## silicon (100) (clean p(2×2) buckled-dimer starting surface, added fluorine coverage 13.5 nm⁻²), one impact of a neutral 25 eV Xe atom, incident along the normal, on a line that passes 0.72 Å from F 1.0 Å above the top and 1.81 Å from Si 0.2 Å below the top, slab at 0 K, at the moment of the greatest force on the projectile
r2SCAN+rVV10 on r2SCAN geometries results
remark: not checked against measurements; one trajectory, not a mean
relative potential energy (reference: substrate at rest, projectile far from the surface): 5.12 eV

## ZrO₂ + 6.25 at.% Ca (cation basis), orthorhombic Pbca, antipolar, with 3.12% of O sites empty to balance the dopant charge, clamped to the polar phase's (111) plane at 0% biaxial strain, in its own lowest orientation, one quasi-random Zr30Ca2O62 cell
DFT (PBEsol) results
remark: not checked against measurements; the polar phase is strongly distorted
relative energy with respect to the ferroelectric Pca2_1 film: -9.7 meV per formula unit

## Mo2 N1 (I4₁/amd), point defect Fe_N
DFT (r2SCAN) results
remark: not checked against measurements; the host's order may not be its lowest; the perfect host can distort, which makes this less sure; the ideal crystal is unstable in this method
solution energy of Fe relative to bulk Fe and N₂: 4.83 eV

## non-crystalline In–Ga–Zn oxide with [In]:[Ga]:[Zn] = 1:2:1, O atom (bonded to 1 In, 1 Ga and 1 Zn; 3.03 Å from the defect) at an O vacancy holding one H (charge +1; as H on metal; the missing O was bonded to 1 In and 2 Ga; nearest metals Ga at 1.6 Å, Ga at 2.8 Å, In at 2.8 Å, In at 2.9 Å and Zn at 3.2 Å)
DFT (r2SCAN) results
remark: such values missed their lab check; a learned potential made the glass
¹⁷O quadrupolar coupling constant C_Q: 5.28 MHz
asymmetry parameter of the nuclear quadrupole interaction: 0.57

## Al1 Zr1 (Cmcm), O at a vacancy of Al near Al on Zr's site
DFT (r2SCAN) results
remark: may depend on the cell's size
Δr(O, nearest ideal Al site): 1.12 Å

## Y₂O₃ in non-crystalline form, one He atom, at one cell's bottleneck, in a ring of 4 Y and 4 O atoms, centred 2.01 Å from the nearest atom of the undisturbed glass, closest contact He to O 2.20 Å
r2SCAN+rVV10 results
remark: a learned potential made the glass
diffusion jump length λ: 6.3 Å
largest net host-atom displacement for the hop across the barrier: 0.2 Å
saddle-point energy of that single hop relative to its higher-energy endpoint (lower-precision settings): 0.44 eV
single-hop migration barrier from the deeper site (coarser settings): 0.45 eV

## magnesium- and tin-codoped wurtzite AlN, with 25% and 25% of cation sites occupied, respectively, stress-free, one quasi-random Al24Mg12Sn12N48 cell, uniform polarization reversal through the layered hexagonal structure
DFT (LDA) results
remark: not checked against measurements
ferroelectric switching barrier: 181.5 meV per formula unit
reaction energy of polarization switching, E_final − E_initial, without dopant rearrangement: 0.4 meV per formula unit
spontaneous polarisation along c, taken as half the switched charge: 122.9 μC/cm²

## clean (0001) surface of cobalt, N atom (bonded to 2 H and C, and to Co of the surface) of intact adsorbed BuNH2, coverage 1.19 per nm²
PBEsol ΔSCF on r2SCAN+rVV10 geometries results
remark: its lab check passed, but had no case like this
N 1s core-level binding energy (CLBE, Fermi-level reference, aligned to one measured peak): 399.67 eV

## cubic diamond (C), point defect O_C, charge +2
r2SCAN + T-matrix results
remark: not checked against measurements
lowest-lying phonon scattering resonance frequency, phase-shift derived, sharp or broad: 8.3 THz

## bare Ag(111), ordered monolayer of the phosphonic acid C6H7O3P (R-PO(OH)2 → RPO3* + H2, R = phenyl), 3.47 molecules per nm², 1 per cell
rev-vdW-DF2 results
remark: not checked against measurements
per-molecule reaction energy ΔEr (from the uncoated surface and gaseous reactant, ΔEr < 0 favorable): -0.21 eV
SAM formation energy per area vs the unfunctionalized surface and gas-phase precursor (favorable when negative): -0.7 eV/nm²
substrate work function before coating: 4.76 eV

## Ga1 In1 O4 Zn1, recoil event initiated on the oxygen sublattice, layered, Ga/Zn-ordered structure, axes b < a < c, bonded to 3 In and 1 Zn, 182-atom cell at 0 K, kicked along [0.54 -0.85 1], 38° from pointing at a bonded neighbour, on a line that passes 0.7 Å from the O atom 4.7 Å ahead, one trajectory after a recoil of 18.8 eV
r2SCAN molecular dynamics results
remark: may be off, as a trajectory didn't conserve energy well
PKA displacement magnitude Δr(t = 314.1 fs): 3.61 Å
PKA displacement magnitude Δr(t = 467.85 fs): 3.39 Å

## a shorted capacitor of polar (Pca21) Hf0.5Zr0.5O2 (111) between Ir(111) electrodes, 6 cation planes thick, ordered alloy, fcc Ir strained to fit the film, abrupt single-domain model, polarization counted from cubic fluorite, with 1 O added for each outermost cation at its top interface, polarized toward the top interface
HSE06 band edges on the r2SCAN+rVV10 line-up results
remark: this method missed its lab check
conduction-band offset from the electrode Fermi level (P away from the interface): 2.64 eV
n-type Schottky barrier with polarisation pointing towards the interface: 3.59 eV
hole injection barrier at the electrode from which the polarization points away: 3.11 eV
hole Schottky barrier height with polarization pointing toward the interface: 2.16 eV

## gaseous Pt(CO)2(PF3), name: dicarbonyl(trifluorophosphine)platinum
G0W0@ωB97X-D3(BJ)//ωB97X-D3(BJ) results
remark: not checked against measurements
IE of occupied level 7, numbered from the top with degenerate levels merged: 16.4 eV
IE of occupied level 8, numbered from the top with degenerate levels merged: 17.1 eV
IE of occupied level 9, numbered from the top with degenerate levels merged: 17.5 eV
IE of occupied level 10, numbered from the top with degenerate levels merged: 18.8 eV
IE of occupied level 11, numbered from the top with degenerate levels merged: 19.4 eV
IE of occupied level 12, numbered from the top with degenerate levels merged: 19.5 eV

## α-cristobalite SiO2(101) with 2.4 OSiMe3 and 2.4 OH per nm², O atom (in a molecule with no bond to the surface; bonded to C and Hf) of intact adsorbed Hf(MeCp)2Me(OMe), coverage 0.61 per nm²
r2SCAN ΔSCF on r2SCAN+rVV10 geometries results
remark: its lab check passed, but had no case like this; one of several forms of this termination
binding energy Eb of the oxygen 1s level with respect to the vacuum level of the surface without adsorbates (calibrated to one measured line): 535.47 eV
O 1s CLS relative to the substrate component: -1.79 eV
O 1s initial-state shift vs. the substrate line: -0.95 eV
O 1s core-level shift from the substrate line (final-state part only): -0.84 eV

## Os1 Si1 (Pm3̄m), freestanding 2.29-nm-thick (110)-oriented thin film, 11 atomic layers, 300 K, current along [1-10]
RPBE on rescaled r2SCAN geometries results
remark: not checked against measurements
width-normalized ballistic conductance: 12.7 G₀/nm
Sharvin conductance per unit area: 0.426 ×10¹⁵ S/m²
ratio of ballistic conductance per cross-sectional area to that of the bulk: 0.887
conductivity relative to bulk at the same constant relaxation time: 0.551

## reaction Ru(acac)2(CO)2* → Ru(acac)2(CO)* + CO* on Al-terminated RuAl(100) precovered with 2.5 CH3 per nm², 1.61 nm² cell, acac: acetylacetonate
harmonic transition-state theory on RPBE//rev-vdW-DF2 results
remark: any barrier to entering the layer is left out; may be too fast, as any rise to the separated fragments isn't counted
base-10 logarithm of the reaction probability per incident gas molecule at 300 °C, if not blocked by the layer: -2.3

## amorphous In-Ga-Zn oxide (In:Ga:Zn = 3:2:1), O atom (bonded to 3 In and 1 Ga; 3.81 Å from the defect) at an O vacancy holding two H (charge 0; as two H on metals; the missing O was bonded to 2 In and 1 Ga; nearest metals Ga at 2.0 Å, In at 2.0 Å, In at 2.2 Å, Ga at 3.2 Å and Ga at 3.4 Å)
DFT (r2SCAN) results
remark: such values missed their lab check; a learned potential made the glass
¹⁷O quadrupolar coupling constant C_Q: -2.02 MHz
asymmetry parameter of the nuclear quadrupole interaction: 0.75

## W/o-HfO₂/W stack in short circuit ((001)-oriented Pca2_1 film, (110)-oriented metal), 8 cation planes thick, bcc W strained to fit the film, abrupt single-domain model, polarization counted from cubic fluorite, with 1/2 N added for each outermost cation at its top interface, polarized away from the top interface, at the interface that the polarization points away from
r2SCAN+rVV10 results
remark: not checked against measurements
areal number density of film Hf to electrode W contacts: 26.7 per nm²
length of the shortest contact between hafnium in the film and tungsten in the electrode: 2.98 Å
interatomic distance averaged over Hf(film)···W(electrode) contacts: 3.54 Å

## gas-phase oxidative addition MoCp2 + N2H4 → Mo(NH2)2Cp2
PBE0-D3(BJ) on a saddle from the learned potential OrbMol-v2 results
remark: not checked against measurements; DFT didn't confirm this saddle
saddle-point electronic energy on the singlet PES relative to the reactant asymptote: 164.9 kJ mol⁻¹
relative electronic energy of the TS, triplet path, referenced to infinitely separated reactants: 195.6 kJ mol⁻¹

## tin adatom on gold (111)
transition-state theory on RPBE with r2SCAN+rVV10's prefactor results
remark: the same calculation in r2SCAN+rVV10 missed its lab check on barriers; only a scale, as the barrier is under 3 kT
hopping rate per path in the easiest direction at 100 °C: 1.1e+11 s⁻¹
hopping rate per path in the easiest direction at 250 °C: 2.5e+11 s⁻¹
hopping rate per path in the easiest direction at 400 °C: 3.8e+11 s⁻¹

## polar o-Hf₀.₅Zr₀.₅O₂ co-doped with cation-site Y (6.25%) and anion-site H (3.12%), stress-free, one quasi-random Hf15Zr15Y2O62H2 cell, uniform polarization reversal with oxygen crossing the cation planes, through Pbcm
HSE06 on r2SCAN+rVV10 geometries results
remark: not checked against measurements
ferroelectric switching barrier: 172.2 meV per formula unit

## bare Si0.5Ge0.5(100), with buckled dimers (p(2×2)), N atom (bonded to 2 C and Si) of intact adsorbed SiMe2(NMe2)2, coverage 0.82 per nm²
PBEsol ΔSCF on r2SCAN+rVV10 geometries results
remark: not checked against measurements; one random arrangement of the alloy; at best metastable, as a reacted form is lower
N 1s core-level binding energy minus that of N bonded to 2 C and one Si in SiMe2(NMe2)2(g): 0.77 eV

## amorphous SiBCN with 8% H (modelled as Si28B24N54C8H10), reaction B-C + HBr → B-Br + H-C of one molecule with one B-C bond, at one 1.57 Å bond picked as typical, with the attacked B bonded to 2 N and 1 C, and the leaving C to 2 B and 2 Si at angles of 108°, 113° and 114° to the bond, at the transition state
r2SCAN+rVV10 results
remark: the glass is a bond-switching model; other bonds change too
imaginary-mode wavenumber with the rest of the host held rigid: 829 1/cm
B–C distance (attacked atom to leaving atom): 1.76 Å
separation between the B under attack and the incoming molecule's Br: 2.17 Å
interatomic distance between the reacting molecule's Br and the migrating H: 1.74 Å
interatomic distance between the departing C and the migrating H: 1.44 Å

## (110) face of bare tantalum, ordered monolayer of the sulfonic acid C12H26O3S (R-SO3H → RSO3* + ½ H2, R = dodecyl), 3.72 molecules per nm², 2 per cell
BEEF-vdW on rev-vdW-DF2 geometries results
remark: not checked against measurements
per-molecule reaction energy ΔEr (from the uncoated surface and gaseous reactant, ΔEr < 0 favorable): -3.02 eV
substrate work function before coating: 5.01 eV